AgInHfS3(010) surface in #63, 15.0 Å slab by rMS-RPBEl → E_vac − E_CBM 4.30 eV
MgPb3S2Se2 in R-3m, (10-10) surface, 5.9 Å film by MS1 → E_vac − E_CBM 3.90 eV
NaCuBrI(11-20) surface in #156, 6.5 Å slab by AM05 → E_vac − E_CBM 2.63 eV
CsCaMnCl6 in C2, (100) surface, 6.9 Å film by HSE12 → E_vac − E_CBM 5.68 eV